Computed values

amorphous In-Ga-Zn oxide (In:Ga:Zn = 2:1:3), In atom (neighbours O at 2.07, 2.12, 2.12 and 2.19 Å; H at 1.77 Å; nearest metal Zn at 2.86 Å; 1.77 Å from the defect) at interstitial H (charge -1; as H on metal; nearest metals In at 1.8 Å, Zn at 2.4 Å, Zn at 2.5 Å, In at 2.8 Å and Zn at 3.0 Å) by r²SCAN (remark: not checked against measurements; a learned potential made the glass; usually not the lowest form at this charge; without the cell's charged background, about 0.2 eV higher per unit of positive charge; with the core hole its sign may differ) -> initial-state In 1s binding-energy shift (relative to its element's mean in the defect-free film) -0.20 eV, initial-state In 1s binding-energy shift (relative to the same atom without the defect) -0.52 eV
monoclinic ZrO$_{2}$($\bar{1}$11) hydroxylated to 4.5 bridged OH groups/nm², Zr atom (in C4H12N2Zr; bonded to 2 N, and to 4 O of the surface) of the adsorbed product of the step O-H* + O-Zr(NMe2)3* → (O)2Zr(NMe2)2* + HNMe2 (earlier: Zr(NMe2)4 binds at O-H and loses NMe2 as HNMe2), coverage 0.75 per nm² by HSE06 ΔSCF on r2SCAN+rVV10 geometries (remark: its lab check passed, but had no case like this; its calibration, in a metal, may not carry over; the product may have lower forms; less sure for a transition metal in a compound) -> core-level Zr 3d5/2 binding energy (from the vacuum level of the adsorbate-free surface, calibrated to one measured line) 185.15 eV
non-crystalline Ga-Zn oxide of metal composition Ga:Zn = 5:1, O atom (bonded to 2 Ga and 1 Zn; 3.94 Å from the defect) at interstitial H (charge -1; as H on metal; nearest metals Ga at 1.6 Å, Zn at 1.9 Å, Ga at 3.0 Å, Ga at 3.2 Å and Ga at 3.2 Å) by r²SCAN (remark: such values missed their lab check; a learned potential made the glass; usually not the lowest form at this charge) -> quadrupole coupling C_Q of ¹⁷O -2.86 MHz, field-gradient asymmetry η 0.48
beta-gallia, cadmium-for-gallium substitution (CdGa), charge 0, spin 1/2, on the Ga site with 6 O at a mean 2.00 Å, about C1 symmetry, nucleus: O with 2 Ga at 1.80 to 1.81 Å and 1 Cd at 2.11 Å, 3.19 Å from the atom with the most spin by r2SCAN on HSE06 geometries -> quadrupole coupling eQVzz/h of ¹⁷O 6.44 MHz, net spin on the atom (in its Voronoi cell) 0.040 electrons
non-crystalline In-Ga oxide of metal composition In:Ga = 1:5, Ga atom (bonded to 4 O; 3.50 Å from the defect) at interstitial H (charge -1; as H on metal; nearest metals Ga at 1.7 Å, Ga at 1.8 Å, Ga at 2.7 Å, Ga at 3.2 Å and Ga at 3.2 Å) by r²SCAN (remark: such values missed their lab check; a learned potential made the glass; usually not the lowest form at this charge) -> quadrupole coupling C_Q of ⁷¹Ga 18.1 MHz, field-gradient asymmetry η 0.72
H at the Σ9 (114)[1-10] symmetric tilt grain boundary in fcc Cu, interstitial, 0.92 solute atoms per nm² by LAK + Landauer transport (remark: the same calculation in r2SCAN missed its lab check on pure metals' clean boundaries; a lower structure may exist; may not be converged) -> specific resistance added to the clean boundary's 0.019 fΩ m², specific resistance 0.141 fΩ m², mean electron reflection probability 13.7 %, Landauer conductance per area 0.9748 ×10¹⁵ S/m²
a (110) superlattice of rock-salt MgO and ZnO, 1 and 1 cation planes in turn, stress-free, space group P4/mmm by r2SCAN+rVV10 (remark: not checked against measurements) -> effective coordination number of Zn 6, largest displacement of Zn from its ideal site 0.00 Å, largest displacement of O from its ideal site 0.00 Å
a Si dangling bond (backed by three O) near the interface of SiO2 on Si0.5Ge0.5(001) strained to Si, 3.6 Å into the amorphous SiO2 from interface 2, total charge 0, reaction: Si-Cl + H2O → Si-OH + HCl by RPBE (remark: one path at one site in one model; not checked against measurements) -> energy of the transition state relative to the neutral passivated site alone and H2O in the gas 1.58 eV, energy of the final state relative to the neutral passivated site alone and H2O in the gas 0.33 eV
short-circuited TiN(111)/Hf$_{0.5}$Zr$_{0.5}$O$_{2}$(001)/TiN(111) capacitor with a polar Pca2_1 film and Ti-terminated electrodes, 8 cation planes thick, ordered alloy, rock-salt TiN strained to fit the film, abrupt single-domain model, polarization counted from cubic fluorite, with 1/2 H added for each outermost cation at its top interface by LDA on r2SCAN+rVV10 geometries (remark: not checked against measurements) -> difference between the polarities in the two interfaces' mean electron barrier (polarized up minus down) 0.44 eV, energy difference between the polarities (polarized up minus down) 0.21 J/m²
Ta(CH$_{3}$O)$_{5}$(NH$_{3}$)* → Ta(CH$_{3}$OH)(CH$_{3}$O)$_{4}$(NH$_{2}$)* on the N-terminated ε-TaN(10$\bar{1}$1) surface by RPBE//rev-vdW-DF2 (remark: this method puts whole depositions too far uphill) -> reaction energy (each species adsorbed separately) 0.35 eV
second transition structure in the reaction where the HF$_{2}$⁻ anion cleaves the Si–N bond of Si(NH$_{2}$)$_{3}$–NH$_{2}$ (a molecular model of silicon nitride) in water, 4 further explicit waters, etchant at 1 mol/L, associative path; at this point: Si-N breaks by ωB97M-V/SMD//B3LYP-D4 -> Si-N Wiberg bond order (bond to the leaving group) 0.17, intrinsic atomic orbital charge on the central Si 1.81 e, intrinsic atomic orbital charge on the leaving N -0.82 e
AlMo$_{3}$ (Pm$\bar{3}$n), phosphorus diffusing interstitially, at the highest saddle for diffusion in three dimensions, P next to 6 Mo and 1 Al, host Mo displaced off the lattice sites by r²SCAN -> vibrational energy ħω of P in the fixed host (lower of two modes across the path) 39 meV, vibrational energy ħω of P in the fixed host (higher of two modes across the path) 76 meV
clean GaN(10$\bar{1}$0) surface, F atom (bonded to Mo, and to Ga of the surface; F-Mo 2.10 Å, F-surface Ga 1.95 Å) of intact adsorbed MoF6, coverage 1.01 per nm² by PBEsol ΔSCF on r2SCAN+rVV10 geometries (remark: not checked against measurements) -> core-level F 1s binding-energy shift (relative to F bonded to Mo in gaseous MoF6) -2.90 eV
the reaction CHCHCHCHC* → CHCCHCHC* + H* on Al/Cu-terminated η2-CuAl(001) (axes b < c < a) by RPBE//rev-vdW-DF2 (remark: not checked against measurements) -> reaction energy (each species adsorbed separately) 0.52 eV
amorphous In-Ga-Zn oxide (In:Ga:Zn = 1:4:1), Zn atom (bonded to 4 O; 3.86 Å from the defect) at interstitial H (charge -1; as H on metal; nearest metals In at 1.9 Å, Ga at 1.9 Å, Zn at 2.6 Å, Ga at 2.8 Å and Zn at 3.1 Å) by LAK on r2SCAN geometries (remark: such values missed their lab check; a learned potential made the glass; usually not the lowest form at this charge; includes a lasting rearrangement of the glass) -> quadrupole coupling C_Q of ⁶⁷Zn 15.5 MHz
2H-molybdenum(IV) telluride, chromium interstitial ($\mathrm{Cr_{i}}$) by r2SCAN+rVV10 -> Bader charge of the Cr atom (defect charge +2) 0.95 e, Bader charge of the Cr atom (defect charge +1) 0.62 e, Bader charge of the Cr atom (defect charge -1) 0.60 e
zinc blende GeSi, hydrogen–tin defect pair ($\mathrm{H_{i}}$–$\mathrm{Sn_{Ge}}$), an ordered alloy, charge 0, spin 1/2, about C3v symmetry, nucleus: Si with 4 Ge at 2.40 Å, 6.14 Å from the atom with the most spin, mean of 3 alike by r2SCAN on HSE06 geometries (remark: this charge is never the stable one; sensitive to the k-mesh; rough, as it's sensitive to the k-mesh; the isotropic part lacks core polarization) -> isotropic ²⁹Si hyperfine coupling a -6.24 MHz, axial ²⁹Si hyperfine coupling b (A∥ = a + 2b) -1.59 MHz
initially unpassivated silicon (111), 2×2 adatom model with rest atoms, after adsorbing 2.6 bromine atoms per nm², removal of one surface atom as SiBr2(g), 1.53 nm² cell by HSE06//r2SCAN+rVV10 (remark: not checked against measurements; an upper bound) -> removal energy (at the easiest site found, with any ligands taken from the surface) 4.00 eV
interstitial F in the Mo(111) subsurface, the most weakly bound atom of an adsorbed layer of 5.8 F atoms/nm² (3 per cell), with the others left on the surface, most stable site 2.15 to 4.3 Å deep by rev-vdW-DF2 -> largest displacement of a host atom (in the cell, from all its F atoms together) 0.45 Å, strain energy of the host lattice (in the cell, from all its F atoms together) 2.29 eV
non-crystalline In-Zn oxide of metal composition In:Zn = 1:5, O atom (bonded to 1 In and 3 Zn; 3.39 Å from the defect) at interstitial H (charge -1; as H on metal; nearest metals Zn at 1.6 Å, Zn at 1.7 Å, Zn at 2.4 Å, Zn at 2.5 Å and In at 3.1 Å) by HSE06 on r2SCAN geometries (remark: such values missed their lab check; a learned potential made the glass; usually not the lowest form at this charge; the sign means little, as η is near 1) -> quadrupole coupling C_Q of ¹⁷O -1.71 MHz
MgO (Fm-3m), Sc on Mg's site next to Sc on Mg's site, charge +1, spin 1/2, about D2h symmetry, nucleus: O with 6 Mg at 2.09 to 2.10 Å, 4.71 Å from the atom with the most spin, mean of 2 alike by DD-PBE0 on HSE06 geometries -> isotropic ¹⁷O hyperfine coupling a -1.93 MHz, axial ¹⁷O hyperfine coupling b (A∥ = a + 2b) -0.27 MHz, quadrupole coupling eQVzz/h of ¹⁷O 0.31 MHz, net spin on the atom (in its Voronoi cell) 0.002 electrons
reaction Rh(acac)(cod)* → Rh(cyclo[CH2CH2CHCHCH2CHCHCH])(acac)* + H* on Rh(211) precovered with 7.9 NH per nm², 1.78 nm² cell, acac: acetylacetonate, cod: 1,5-cyclooctadiene by harmonic transition-state theory on r2SCAN+rVV10//rev-vdW-DF2 (remark: the same calculation in rev-vdW-DF2 missed its lab check on clean surfaces' barriers; the surface itself rearranges; the slab's lower magnetic state isn't used; may be too fast, as any rise to the separated fragments isn't counted) -> log10 of the forward rate constant in s⁻¹ (200 °C) -0.3, log10 of the forward rate constant in s⁻¹ (300 °C) 2.0, log10 of the forward rate constant in s⁻¹ (400 °C) 3.6
gaseous Ti(MeCp)H3⁻, doublet, anion of: trihydrido(methylcyclopentadienyl)titanium by ωB97X-D3(BJ) -> zero-point energy 3.463 eV
non-crystalline In-Ga oxide of metal composition In:Ga = 2:1, O atom (neighbours Ga at 1.92 Å (which has 6 O), Ga at 1.97 Å (5 O), In at 2.06 Å (5 O); 2.52 Å from the defect) at an O vacancy (charge 0; the missing O was bonded to 2 In and 1 Ga; nearest metals Ga at 1.5 Å, In at 1.9 Å, In at 2.4 Å, In at 3.2 Å and Ga at 3.3 Å) by LAK with a full core hole on r2SCAN geometries (remark: such values missed their lab check; a learned potential made the glass) -> shift of the onset of the O K-edge absorption (relative to the same atom without the defect) -0.25 eV, shift of the centroid of the O K-edge absorption (relative to the same atom without the defect) -0.19 eV
BiSbTe$_{3}$ (P2/m), titanium interstitial ($\mathrm{Ti_{i}}$), an ordered alloy by HSE (remark: an unsure finite-size correction; a lower state may be missing; a charge may not be stable; this method missed its lab check on levels) -> zero phonon line (electron capture at charge +3) 0.39 eV, relaxation energy (electron capture at charge +3) 0.08 eV, emission peak if radiative (electron capture at charge +3) 0.31 eV, emission width at 300 K (electron capture at charge +3) 0.15 eV
an O vacancy with added H near the interface of SiO2 on relaxed Si0.25Ge0.75(001), 0.0 Å into the amorphous SiO2 from interface 1 by r²SCAN (remark: one site in one model; shallow levels aren't counted) -> stable charge with the Fermi level at the VBM of Si0.25Ge0.75 1 e, stable charge with the Fermi level at the CBM of Si0.25Ge0.75 -1 e
amorphous oxide with a metal composition of In:Ga:Zn = 5:1:6, O atom (bonded to 1 In, 1 Ga and 2 Zn; to 1 In and 3 Zn without the defect; 3.43 Å from the defect) at an O vacancy (charge 0; the missing O was bonded to 4 Zn; nearest metals Zn at 1.6 Å, Zn at 1.6 Å, Zn at 1.7 Å, Zn at 2.1 Å and Ga at 3.5 Å) by r²SCAN (remark: not checked against measurements; a learned potential made the glass; with the core hole its sign may differ) -> initial-state O 1s binding-energy shift (relative to its element's mean in the defect-free film) -0.46 eV, initial-state O 1s binding-energy shift (relative to the same atom without the defect) 0.16 eV
monoclinic HfO$_{2}$($\bar{1}$11) hydroxylated to 2.3 bridged and 2.3 terminal OH groups/nm², surface O atom (bonded to Hf, and to Hf of the adsorbate; accepting an H bond from O; level with the adsorbate-free surface's top heavy atom) beside the adsorbed product of the step O-Hf(C5H5)(NMe2)2* + O → O-Hf(C5H5)(NMe2)(NMeCH2)* + OH (earlier: HfCp(NMe2)3 binds at O-H and loses NMe2 as HNMe2), coverage 0.76 per nm² by r2SCAN+rVV10 (remark: the product may have lower forms) -> bond length O-Hf 2.00 Å, bond length O-Hf (to the adsorbate) 1.96 Å, hydrogen-bond length from H to its acceptor (accepted from O) 1.87 Å
3C-carborundum (F$\bar{4}$3m), silver-for-silicon substitution (AgSi), 3C polytype, charge -2, spin 1/2, about C3v symmetry, nucleus: Si with 4 C at 1.87 to 1.89 Å, 4.6 Å from the atom with the most spin, mean of 3 alike by HSE (remark: the isotropic part lacks core polarization) -> isotropic ²⁹Si hyperfine coupling a -2.77 MHz, axial ²⁹Si hyperfine coupling b (A∥ = a + 2b) -0.80 MHz
α-cristobalite SiO2(101) with 4.9 Si-CH3 per nm², etch step (*O)3Si(CH3) + HCl(g) → (*O)2SiCl(CH3) + *OH (HCl breaking the Si-O back bond), 1.63 nm² cell by RPBE//r2SCAN+rVV10 (remark: r2SCAN+rVV10 missed its lab check on barriers) -> activation barrier (from the adsorbed state) 1.74 eV, transition-state energy (relative to the separated reactants) 1.77 eV, reverse barrier 0.52 eV
Si dangling bond (backed by three O) with added NH2 near the interface of SiO2 on Si0.75Ge0.25(001) strained to Si, 3.6 Å into the amorphous SiO2 from interface 2 by HISS (remark: one site in one model; the site was built around H, so may be tight; a lower structure may be missing; not checked against measurements) -> passivation reaction energy (negative if exothermic) exchanging atoms with N2 molecules and H2 molecules (Fermi level at mid-gap of Si0.75Ge0.25) -3.73 eV, passivation reaction energy (negative if exothermic) from NH3, releasing 1/2 H2 (Fermi level at mid-gap of Si0.75Ge0.25) -2.50 eV
PtAl2 (Fm-3m), Si migration by the vacancy mechanism, on Al's site, paired with a vacancy of Al by optB86b-vdW on r2SCAN geometries (remark: the same calculation in r2SCAN missed its lab check) -> activation energy of diffusion at a fixed vacancy concentration 1.22 eV